Computed values

compound & space group & system & functional & remark & result \\
\hline
orthorhombic Ti5Ni6Al & Immm & - & hybrid DFT (HSE06) & - & calculated energy band gap 0.00 eV \\
monoclinic Hf2TaWC4 & C2/m & - & SevenNet-0 (machine-learned potential) & - & bulk modulus K 290 GPa \\
tetragonal Cs3RbO2 & P-4m2 & - & DFT (PBEsol) & - & heat of formation -0.98 eV/atom \\
Co5Ir & P4/mmm & -1.5% biaxial strain in the (001) plane, other dimensions held & OFR2 & - & D(E) averaged from about 0.2 eV below to about 0.2 eV above EF 1.194 states/eV per atom; spin polarisation of the electronic states near the Fermi level -43.48 %; maximum local spin moment 1.713 μ_B \\
NbPd2 & Immm & - & PBEsol+DMFT & - & largest local d moment surviving at long times in the paramagnet 0.134 μ_B; largest unscreened (instantaneous) d-shell local moment 1.764 μ_B; quasiparticle mass enhancement 1.115 \\
GdScCu4 & Pmma & - & hybrid DFT (HSE06) & doubtful: it includes the strain energy of another functional's geometry & total-energy difference E − E(ordered Pmna) -8.388 meV/atom \\
rhombohedral Zr2Ru3Ni & R-3m & - & rVV10 & - & heat of formation -0.37 eV/atom \\
orthorhombic La2Pd2Ag & Cmmm & -1% biaxial strain in the (001) plane & CHGNet 0.3.0 (machine-learned potential) & - & atomic volume 24.8 Å³ per atom \\